r2SCAN meta-GGA predicts that HfNi2B2 (No. 139) has an E_p,mid/E_p,max of the three principal plasma energies of 0.59, a solar absorptance α_s (flat surface) of 36 %, a daylight transmittance at a film thickness of 10 nm of 29 %, a quasi-static Q_LSPR (−ε_1/ε_2) at 633 nm of 0.35, a reflectance (633 nm) of 62 % and a reflectance difference between polarizations at 633 nm of 10 points.